First-principles data

formula & case & functional & remark & result \\
\hline
W self-diffusion in bulk bcc W & - & DFT-PBEsol & the same calculation in r2SCAN missed its lab check & activation energy of diffusion, E$_{a}$, with any defect formation energy included 5.15 eV \\
single Mo adatom on 1 ML pseudomorphic Pd/Cu(100) & - & r²SCAN+rVV10 & this method missed its lab check on metal adatoms; the adatom is metastable, as it's lower once it enters or rearranges the surface; the adatom is partly embedded, or the surface buckles under it; functionals disagree on its spin; the added element's arrangement is assumed & energy change on adsorbing an isolated atom on the surface (negative if bound) -3.408 eV \\
Hhfac adsorbed on Ru(0001) & Hhfac: hexafluoroacetylacetone (enol) & rev-vdW-DF2 & - & change in zero-point energy upon adsorption -0.04 eV; net QTAIM charge on the adsorbate -1.03 e; Δφ on adsorption at 1.59 nm² per adsorbate 0.14 eV; wavenumber of the stiffest harmonic adsorbate mode 3046 cm^-1 \\
Li-for-Ta substitution in amorphous Ta$_{4}$N$_{5}$ & sample mean, one value per site & RPBE on r²SCAN geometries & not checked against measurements; a learned potential made the glass; only 1 site gave a value; sites were chosen for an easy hop of the host's atom & jump barrier into an adjacent tantalum vacancy 0.28 eV; ΔQ relative to Ta self-diffusion (ΔE$_{m}$ − E$_{b}$, vacancy mechanism, E$_{b}$ > 0 for attraction) -0.43 eV \\
gaseous IrCp(NH3)⁻ & doublet, rearranged, anion of: ammine(cyclopentadienyl)iridium & ωB97M-V//ωB97X-D3(BJ) & - & electronic spin-state splitting E$_{quartet}$ − E$_{doublet}$ 0.35 eV \\
adsorbed layer of B atoms on Mo(111) & 1.2 nm² surface supercell & optB88-vdW//rev-vdW-DF2 & lies above a mixture of thinner and denser layers in rev-vdW-DF2 & average formation energy per adsorbate at a coverage of 3.3 nm⁻², relative to gas-phase BH$_{3}$ and H$_{2}$ -1.57 eV; average formation energy per adsorbate at a coverage of 4.2 nm⁻², relative to gas-phase BH$_{3}$ and H$_{2}$ -1.59 eV; average formation energy per adsorbate at a coverage of 5.8 nm⁻², relative to gas-phase BH$_{3}$ and H$_{2}$ -1.53 eV \\
amorphous In-Ga-Zn-O (In:Ga:Zn = 4:1:1) & Ga atom (neighbours O at 1.81, 1.83, 1.85 and 2.00 Å; nearest metal Ga at 2.83 Å; 2.19 Å from the defect) at an O vacancy (charge +2; the missing O was bonded to 2 In and 1 Ga; nearest metals In at 2.1 Å, In at 2.2 Å, Ga at 2.2 Å, In at 3.2 Å and In at 3.9 Å) & LAK ΔSCF on r²SCAN geometries & not checked against measurements; a learned potential made the glass; without the cell's charged background, about 0.2 eV higher per unit of positive charge & XPS chemical shift ΔE$_{b}$ of the Ga 2p level relative to its mean in the defect-free film 0.44 eV \\
amorphous gallium zinc oxide with an atomic Ga:Zn ratio of 1:2 & Zn atom (neighbours O at 1.90, 1.97, 2.03 and 2.08 Å; nearest metal Zn at 2.99 Å; 3.94 Å from the defect) at interstitial H (charge 0; as H on metal; nearest metals Zn at 1.7 Å, Zn at 1.8 Å, Zn at 1.9 Å, Zn at 2.8 Å and Zn at 3.5 Å) & LAK on r²SCAN geometries & a learned potential made the glass; the structure isn't a minimum in HSE06; this form is never the stable one in HSE06 & l = 0 component of the spin population in the atom's PAW augmentation sphere -0.002 electrons; atomic p spin population (PAW sphere) 0.003 electrons; d-orbital spin population in the atom's PAW sphere 0.009 electrons \\
wurtzite AlN with Sc on 50% of the cation sites & (0001) film at -1% biaxial strain, one quasi-random Al24Sc24N48 cell, single domain & DFT (r2SCAN) & not checked against measurements & clamped-film piezoelectric coefficient d$_{33}$,f along the film normal 20.35 pm/V \\
gas-phase reaction Al(CH3CH(CH2)CH3)2F → Al(CH3CH(CH2)CH3)(CH3CHCH2)F + CH3 & - & a collision-limit estimate on r²SCAN-D4//PBE0-D3(BJ) with Lindemann falloff & not checked against measurements & log10 of the upper-bound first-order rate constant (s⁻¹) at 300 °C under 100 Pa of N$_{2}$ -7.0 \\
Ca+Zr co-substituted rocksalt AlN (cation-site fractions: 8.33% Ca, 8.33% Zr) & zero external stress, random alloy modelled by one Al$_{40}$Ca$_{4}$Zr$_{4}$N$_{48}$ SQS & DFT (LDA) & not checked against measurements & cell length a 4.150 Å \\
gas-phase ligand exchange Ru(dmpd)2 + AlH3 → RuH(dmpd) + AlH2(dmpd) & dmpd: 2,4-dimethylpentadienyl & ωB97M-V//ωB97X-D3(BJ) & not checked against measurements & ΔH of reaction at 298 K 175.5 kJ mol⁻¹; Gibbs free energy of reaction at 100 °C and 1 bar 147.3 kJ mol⁻¹; Gibbs free energy of reaction at 200 °C and 1 bar 139.9 kJ mol⁻¹; Gibbs free energy of reaction at 300 °C and 1 bar 132.4 kJ mol⁻¹; Gibbs free energy of reaction at 400 °C and 1 bar 125.0 kJ mol⁻¹ \\
unimolecular decomposition of GeFBr(g) to GeF(g) and Br(g) & - & ωB97M-V//ωB97X-D3(BJ) & not checked against measurements & D_0 3.52 eV \\
shorted parallel-plate capacitor made of (0001)-oriented WZ Al$_{0.67}$Sc$_{0.33}$N and (001)-oriented, iridium-terminated IrAl electrodes & 8 cation planes thick, ordered alloy with zigzag chains of the rarer cation, CsCl-type IrAl strained to fit the film, abrupt single-domain model, at the interface that the polarization points away from & r²SCAN+rVV10 & not checked against measurements; the electrode is strained by up to 5.7% & out-of-plane separation Δz between the film's outermost cations and the electrode's terminating plane 2.46 Å; Δz$_{buckling}$ (first electrode layer) 0.21 Å; Bader charge per unit area of the electrode half nearer the interface 1.39 e/nm²; mean N Bader charge (outermost N sites of the film) -1.87 e; max. height of film N above the film's terminating cation layer 0.73 Å \\
gaseous butylphosphonic acid (BuPO3H2) & O atom (bonded to P), molecule in isolation & HSE06 ΔSCF on r²SCAN+rVV10 geometries & - & O 1s core ionization energy (vacuum-level reference, calibrated using one measured peak) 536.70 eV; O 1s BE shift from O with 2 bonded H neighbors in H$_{2}$O vapor -3.20 eV \\
interstitial O$_{2}$ in low-density a-InGaZnO$_{4}$ (5.53 g/cm³) & relative to O$_{2}$ gas with E$_{F}$ at the conduction band minimum, for a void-adjacent site whose q = 0 configuration is triplet O$_{2}$ with neither O metal-bound & DFT (r2SCAN) & a learned potential made the glass; not checked against measurements, and a related check on crystals missed; without dispersion; one site in one model & charged-state formation energy (q = 0) -0.13 eV; charged-state formation energy (q = -1) 0.05 eV; charged-state formation energy (q = -2) -0.05 eV \\